First-principles data

formula, symmetry, method, result
Cd2GeSiAs4, I-4, HSE06, calculated least direct gap 1.01 eV; calculated band gap with spin-orbit coupling 0.97 eV
Ag2Ni3HP3O12, Ima2, r2SCAN+U, mean Bader basin volume (Ag) 19.0 Å³; mean Bader basin volume (Ni) 9.0 Å³; mean Bader basin volume (H) 1.4 Å³; mean Bader basin volume (P) 2.9 Å³; mean Bader basin volume (O) 12.8 Å³